interstitial H near the interface of Al2O3 on cation-terminated In0.5Ga0.5As(001), 0.1 Å into the amorphous Al2O3 from interface 1, the upper cation-terminated (001) face of In0.5Ga0.5As against Al2O3, bonded to 1 O at charge +1, bonded to 1 O at charge -1 / DFT-HSE06 (remark: one site in one model; one charge is only metastable; the H stays a proton, with its electrons on the stack's own atoms; this method missed its lab check; includes rebonding) / ε_vert(0→+1) − E_VBM(In0.5Ga0.5As): 0.25 eV / reorganization energy in the final charge state, q = 0 → +1: 0.94 eV / mass-weighted distortion ΔQ (+1/0): 13.0 amu^½ Å